DFT-r2SCAN run on Zr2Fe5GaB2 (P4/mbm, #127) finished: volume per atom = 12.3 Å^3/atom